diamond cubic silicon, Al_Si–Au_Si, charge -1, spin 1/2, about Cs symmetry, nucleus: Si with 4 Si at 2.35 to 2.37 Å, 2.36 Å from the atom with the most spin, mean of 2 alike
functional: DD-PBE0 on HSE06 geometries
Voronoi spin population of the atom: 0.037 electrons